DFT-r2SCAN run on SrCaSi in Pnma, neutral vacant strontium site, 24-atom supercell finished: mean outward NN displacement Δr around the defect = -0.039 Å, maximum host-atom displacement = 0.326 Å
DFT-PBEsol run on In₂GaAs₃ in I4̄m2, neutral vacant arsenic site (next to 4 In), 30-atom supercell finished: mean outward NN displacement Δr around the defect = -0.413 Å, maximum host-atom displacement = 0.479 Å
DFT-r2SCAN run on Ga3P2As in Cm, neutral Ga vacancy (site 4 of 6), 36-atom cell finished: mean outward NN displacement Δr around the defect = -0.143 Å, maximum host-atom displacement = 0.238 Å
DFT-r2SCAN run on AlB2-type TaB2 in P6/mmm, neutral B vacancy, 24-atom cell finished: mean outward NN displacement Δr around the defect = -0.018 Å, maximum host-atom displacement = 0.033 Å
DFT-PBE run on ordered Hf₀.₇₅Zr₀.₂₅O₂ in P4̄m2, neutral vacant hafnium site (site 1 of 2), 48-atom supercell finished: mean outward NN displacement Δr around the defect = 0.119 Å, maximum host-atom displacement = 0.187 Å
DFT-PBEsol run on ordered PbMo₀.₅W₀.₅O₄ in I4̄, neutral vacant lead site (site 1 of 2), 24-atom supercell finished: mean outward NN displacement Δr around the defect = 0.212 Å, maximum host-atom displacement = 0.587 Å
DFT-PBEsol run on ZrNb3C4 in R-3m, neutral Nb vacancy (site 1 of 2), 32-atom cell finished: mean outward NN displacement Δr around the defect = 0.054 Å, maximum host-atom displacement = 0.066 Å
DFT-PBEsol run on tetragonal silicon disulfide in I4̄2d, neutral vacant sulfur site, 24-atom supercell finished: mean outward NN displacement Δr around the defect = -0.335 Å, maximum host-atom displacement = 0.501 Å
DFT-PBE run on Mg₅ZnO₆ in P2/m, neutral vacant magnesium site (site 2 of 3), 24-atom supercell finished: mean outward NN displacement Δr around the defect = 0.111 Å, maximum host-atom displacement = 0.122 Å
DFT-PBE run on InGaPAs in P3m1, neutral Ga-on-In antisite, 36-atom cell finished: mean outward NN displacement Δr around the defect = -0.135 Å, maximum host-atom displacement = 0.144 Å
DFT-PBEsol run on Pb₃S₂Se in P3̄m1, neutral vacant selenium site, 36-atom supercell finished: mean outward NN displacement Δr around the defect = -0.098 Å, maximum host-atom displacement = 0.115 Å
DFT-r2SCAN run on Ga₃As₂P in I4̄m2, neutral vacant gallium site (next to 2 As and 2 P), 30-atom supercell finished: mean outward NN displacement Δr around the defect = -0.162 Å, maximum host-atom displacement = 0.253 Å
DFT-r2SCAN run on ordered Sc₀.₂₅In₀.₂₅Al₀.₅N in P3m1, neutral vacant nitrogen site (next to 3 Al and 1 Sc), 32-atom supercell finished: mean outward NN displacement Δr around the defect = 0.017 Å, maximum host-atom displacement = 0.125 Å
DFT-PBEsol run on Cu4SbAs in P4mm, neutral Cu vacancy (next to 2 As, 8 Cu and 2 Sb), 24-atom cell finished: mean outward NN displacement Δr around the defect = -0.079 Å, maximum host-atom displacement = 0.627 Å
DFT-PBEsol run on ordered Mg₀.₈Zn₀.₂O in R3̄m, neutral magnesium on the zinc site, 40-atom supercell finished: mean outward NN displacement Δr around the defect = -0.023 Å, maximum host-atom displacement = 0.023 Å
DFT-PBEsol run on HfZrMo4 in F-43m, neutral Zr vacancy, 24-atom cell finished: mean outward NN displacement Δr around the defect = -0.013 Å, maximum host-atom displacement = 0.013 Å